First-principles data

Formula; Symmetry; System; Method; Result
Si3N4; -; N PKA, β-Si3N4 lattice, site on a triad axis, 3-fold coordinated by Si, cell size 182 atoms, temperature 0 K, recoil misaligned from [10-10] by ca. 3° and aimed 6° off a bonded neighbour, Si atom at a lateral offset of 0.2 Å and a forward distance of 1.7 Å; r2SCAN molecular dynamics; "farthest excursion of the struck atom (after a recoil of 35.7 eV) 1.34 Å; farthest excursion of the struck atom (after a recoil of 42.8 eV) 1.47 Å; farthest excursion of the struck atom (after a recoil of 46.9 eV) 2.43 Å; farthest excursion of the struck atom (after a recoil of 51.4 eV) 2.26 Å"
MoS2; -; S PKA, 2H, bonded to 3 Mo, 150-atom periodic cell, 0 K, lattice optimised with r2SCAN+rVV10, PKA direction about 3° off the backward extension of a bond, 98° from the closest bond, 133° off the c axis, path 0.2 Å from the S atom lying 4.8 Å ahead; r2SCAN molecular dynamics; "farthest excursion of the struck atom (after a recoil of 6.91 eV) 1.91 Å; farthest excursion of the struck atom (after a recoil of 8.29 eV) 2.51 Å; farthest excursion of the struck atom (after a recoil of 9.09 eV) 4.70 Å; farthest excursion of the struck atom (after a recoil of 9.95 eV) 6.04 Å"
AlAs; F-43m, no. 216; Al PKA, 144-atom cell, T = 0 K, struck atom bound to 4 As atoms, initial momentum tilted about 3° from [100] and 53° from the direction of a bonding partner, As atom 4.3 Å forward along the recoil axis at a lateral offset of 1.8 Å; r2SCAN molecular dynamics; "farthest excursion of the struck atom (after a recoil of 20.6 eV) 4.86 Å; farthest excursion of the struck atom (after a recoil of 22.6 eV) 5.76 Å; farthest excursion of the struck atom (after a recoil of 24.8 eV) 5.83 Å"